Computed values

transition-state theory on optB88-vdW//r2SCAN+rVV10 gives bis(ethylcyclopentadienyl)ruthenium adsorbed on a full inhibitor layer of trichloro(propyl)silane (bound by Si(nPr)Cl3 + H* → SiC3H7Cl2* + HCl; 2.6 per nm²) on amorphous Si₃N₄ with 4.3 NH₂ and 4.3 NH per 100 Å² of surface (slab cell with a surface area of 1.16 nm²) (remark: not checked against measurements; one patch of a glass that a learned potential made; the slab has a lower form; with estimated vibrations) an Arrhenius activation energy Ea,des for desorption of the intact molecule, T = 250 °C of 1.07 eV, a log10 of the rate coefficient for molecular desorption in s⁻¹ at 150 °C of 5.5, a log10 of the rate coefficient for molecular desorption in s⁻¹ at 250 °C of 7.9 and a log10 of the rate coefficient for molecular desorption in s⁻¹ at 350 °C of 9.6.

transition-state theory on rev-vdW-DF2//r2SCAN+rVV10 predicts that HfCl4 adsorbed on a full inhibitor layer of tris(dimethylamino)(methyl)silane (bound by SiMe(NMe2)3 + H* → SiC5H15N2* + C2H7N; 1.4 per nm²) on amorphous SiO₂ surface bearing 4.1 OH groups per nm² (slab cell with a surface area of 1.45 nm²) (remark: not checked against measurements; one patch of a glass that a learned potential made; the slab has a lower form; with estimated vibrations) has an Arrhenius activation energy Ea,des for desorption of the intact molecule, T = 250 °C of 0.57 eV, a log10 of the rate coefficient for molecular desorption in s⁻¹ at 150 °C of 10.4, a log10 of the rate coefficient for molecular desorption in s⁻¹ at 250 °C of 11.7 and a log10 of the rate coefficient for molecular desorption in s⁻¹ at 350 °C of 12.6.

transition-state theory on optB88-vdW//r2SCAN+rVV10 predicts that Mo(CO)6 adsorbed on a full inhibitor layer of butyltrihydroxysilane (bound by Si(nBu)(OH)3 → SiC4H11O3* + ½ H2; 5.4 per nm²), less one molecule per cell, on bare W(110) (1.48 nm² cell) (remark: not checked against measurements; the reference layer relaxed to a lower form; with estimated vibrations) has an Arrhenius activation energy Ea,des for desorption of the intact molecule, T = 250 °C of 0.66 eV, a log10 of the rate coefficient for molecular desorption in s⁻¹ at 150 °C of 8.6, a log10 of the rate coefficient for molecular desorption in s⁻¹ at 250 °C of 10.1 and a log10 of the rate coefficient for molecular desorption in s⁻¹ at 350 °C of 11.1.

transition-state theory on optB88-vdW//r2SCAN+rVV10 predicts that hexamethyldisilazane adsorbed on Ru (0001), bare (slab cell with a surface area of 1.01 nm²) (remark: not checked against measurements) has an Arrhenius activation energy Ea,des for desorption of the intact molecule, T = 250 °C of 0.86 eV, a log10 of the rate coefficient for molecular desorption in s⁻¹ at 150 °C of 7.3, a log10 of the rate coefficient for molecular desorption in s⁻¹ at 250 °C of 9.3, a log10 of the rate coefficient for molecular desorption in s⁻¹ at 350 °C of 10.6 and a log10 of the rate coefficient for molecular desorption in s⁻¹ at 450 °C of 11.5.

transition-state theory on ωB97M-V//r2SCAN+rVV10 predicts that pyrrole adsorbed on amorphous HfO₂ surface bearing 6.7 OH groups per nm² (slab cell with a surface area of 1.19 nm²) (remark: not checked against measurements; one patch of a glass that a learned potential made) has an Arrhenius activation energy Ea,des for desorption of the intact molecule, T = 250 °C of 0.85 eV, a log10 of the rate coefficient for molecular desorption in s⁻¹ at 150 °C of 6.4, a log10 of the rate coefficient for molecular desorption in s⁻¹ at 250 °C of 8.4, a log10 of the rate coefficient for molecular desorption in s⁻¹ at 350 °C of 9.7 and a log10 of the rate coefficient for molecular desorption in s⁻¹ at 450 °C of 10.6.

transition-state theory on rev-vdW-DF2//r2SCAN+rVV10 predicts that bis(ethylcyclopentadienyl)ruthenium adsorbed on a full inhibitor layer of acetic acid (bound by AcOH + OH* → C2H3O2* + H2O; 4.1 per nm²), less one molecule per cell, on amorphous TiO₂ surface bearing 4.1 OH groups per nm² (slab cell with a surface area of 1.46 nm²) (remark: not checked against measurements; one patch of a glass that a learned potential made; with estimated vibrations) has an Arrhenius activation energy Ea,des for desorption of the intact molecule, T = 250 °C of 0.89 eV, a log10 of the rate coefficient for molecular desorption in s⁻¹ at 150 °C of 7.6, a log10 of the rate coefficient for molecular desorption in s⁻¹ at 250 °C of 9.6 and a log10 of the rate coefficient for molecular desorption in s⁻¹ at 350 °C of 11.0.

transition-state theory on optB88-vdW//r2SCAN+rVV10 predicts that methanethiol adsorbed on amorphous Al2O3 with 7.2 OH per nm² (1.11 nm² cell) (remark: not checked against measurements; one patch of a glass that a learned potential made; the slab has a lower form) has an Arrhenius activation energy Ea,des for desorption of the intact molecule, T = 250 °C of 0.71 eV, a log10 of the rate coefficient for molecular desorption in s⁻¹ at 150 °C of 8.1, a log10 of the rate coefficient for molecular desorption in s⁻¹ at 250 °C of 9.8, a log10 of the rate coefficient for molecular desorption in s⁻¹ at 350 °C of 10.9 and a log10 of the rate coefficient for molecular desorption in s⁻¹ at 450 °C of 11.6.

transition-state theory on r2SCAN+rVV10 gives (cyclopentadienyl)tris(dimethylamido)hafnium adsorbed on Mo (110), bare (slab cell with a surface area of 1.12 nm²) an Arrhenius activation energy Ea,des for desorption of the intact molecule, T = 250 °C of 3.31 eV, a log10(A_des / s⁻¹) for molecular desorption at 250 °C of 23.3, a log10 of the rate coefficient for molecular desorption in s⁻¹ at 150 °C of -16.1, a log10 of the rate coefficient for molecular desorption in s⁻¹ at 250 °C of -8.6, a log10 of the rate coefficient for molecular desorption in s⁻¹ at 350 °C of -3.5 and a log10 of the rate coefficient for molecular desorption in s⁻¹ at 450 °C of 0.2.

transition-state theory on r2SCAN+rVV10 predicts that MoF6 adsorbed on a full inhibitor layer of pyridine (bound by pyridine → C5H4N* + ½ H2; 4.5 per nm²) on clean (100)-oriented TiN surface (slab cell with a surface area of 1.78 nm²) (remark: not checked against measurements; each molecule is taken to wait as the bound ion; its electronic state is in doubt; the adsorbed precursor is ionized, so this holds only at about one per cell; with estimated vibrations) has an Arrhenius activation energy Ea,des for desorption of the intact molecule, T = 400 °C of 2.21 eV, a log10(A_des / s⁻¹) for molecular desorption at 400 °C of 15.3, a log10 of the rate coefficient for molecular desorption in s⁻¹ at 250 °C of -6.0, a log10 of the rate coefficient for molecular desorption in s⁻¹ at 400 °C of -1.2 and a log10 of the rate coefficient for molecular desorption in s⁻¹ at 550 °C of 1.8.